DFT results

Within r2SCAN+rVV10, BaCaNI (R3m) is found to have a density of 4.99 g/cm³, an energy above competing phases of 78 meV/atom and a cohesive energy of 4.01 eV/atom.